Computed values

crystal & case & functional & remark & result \\
\hline
Ru(dmpd) adsorbed on Ru(10-11) & dmpd: 2,4-dimethylpentadienyl & r2SCAN+rVV10//rev-vdW-DF2 & the same calculation in rev-vdW-DF2 missed its lab check & ΔE$_f$ (vs. Ru(s), CH$_4$(g), H$_2$(g)) 4.99 eV \\
single F-for-O substitution in amorphous-phase InGaZnO$_4$ & at an O site originally bonded to Ga at 1.88 Å, Zn at 2.06 Å, Ga at 2.15 Å, In at 2.18 Å, Fermi level at the conduction band minimum, against ½F2 and ½O2 & DFT (r2SCAN) & a learned potential made the glass; not checked against measurements; one site in one model; may include the glass's own relaxation & formation energy in charge state +1 -1.67 eV \\
MoF adsorbed on Mo(110) precovered with 6.2 O per nm² & 1.12 nm² cell & rev-vdW-DF2 & this method missed its lab check on clean surfaces & ΔE$_f$ (vs. Mo(s), HF(g), H$_2$(g)) 0.38 eV; E$_{ads}$ − E$_{ads}$(clean surface), positive if weaker 0.71 eV \\
Co(acac) adsorbed on Si-terminated CoSi2(111) & acac: acetylacetonate & r2SCAN+rVV10//rev-vdW-DF2 & the same calculation in rev-vdW-DF2 missed its lab check & ΔE$_{form}$ (ref. Co(s), CH$_4$(g), H$_2$O(g), H$_2$(g)) 4.84 eV \\
NH$_2$NH on NH-precovered Rh(111) (7.9 NH/nm²) & supercell area of 1.01 nm² & optB88-vdW//rev-vdW-DF2 & the same calculation in rev-vdW-DF2 missed its lab check on clean surfaces & ΔE$_f$ [NH$_3$(g)/H$_2$(g) reference] 2.17 eV; E$_{ads}$ − E$_{ads}$(clean surface), positive if weaker 1.69 eV \\
CH2CH2OH adsorbed on Ir(111) & - & optB88-vdW//rev-vdW-DF2 & the same calculation in rev-vdW-DF2 missed its lab check & formation energy (gas-phase references: CH$_4$, H$_2$O, H$_2$) 1.13 eV \\